Calculated properties

* amorphous indium-zinc oxide (5:1 In:Zn), In atom (bonded to 6 O; 3.73 Å from the defect) at an O vacancy holding two H (charge +2; as one H on metal and a hydroxyl; the missing O was bonded to 2 In and 1 Zn; nearest metals Zn at 1.8 Å, In at 2.2 Å, In at 2.5 Å, In at 3.4 Å and In at 3.4 Å): r2SCAN meta-GGA (remark: such values missed their lab check, which had only other elements; a learned potential made the glass; the sign means little, as η is near 1) ¹¹⁵In nuclear quadrupole coupling constant (C_Q) 169 MHz, asymmetry parameter η of the electric field gradient tensor 0.92
* hydroxylated monoclinic HfO2(-111) with terminal and bridging OH densities of 2.3 and 2.3 nm⁻² respectively, band of the bend of OH bonded to two Hf (the higher in wavenumber of 2 such; one mode per cell) at the reacting site before the step O-MoF5* + H2O → O-MoF4(OH)* + HF (earlier: MoF6 binds at O-H and loses F as HF), 1.3 nm² per periodic cell: DFT (PBEsol) (remark: such values missed their lab check in r2SCAN+rVV10; other bonds also changed, which the equation doesn't show) harmonic wavenumber 754 cm-1